| compound | functional | remark | result |
|---|---|---|---|
| I4/mcm Ba3SiO5(001) on P4/nmm WO3(001) | r²SCAN+rVV10 | - | work of separation 1.42 J/m²; shortest distance across 1.86 Å; interface dipole -4.33 eV |
| orthorhombic NiGe(101)/orthorhombic InS(100) | r²SCAN+rVV10 | this method failed a lab check: work of separation | work of separation 1.37 J/m² |
| L21 Co2MnSn(111)/cubic AcH2(111) | r²SCAN+rVV10 | - | work of separation 2.49 J/m²; shortest distance across 1.85 Å; contact potential 1.82 eV |
| hexagonal TaB2(10-12)/cubic LaSn3(100) | r²SCAN+rVV10 | - | work of separation 2.59 J/m²; shortest distance across 2.71 Å; contact potential -0.37 eV |